Compound & Space group & Functional & Calculated smallest direct gap [eV] \\
\hline
CdZnS₂ (cadmium zinc sulfide) & No. 156 & WC & 1.151 \\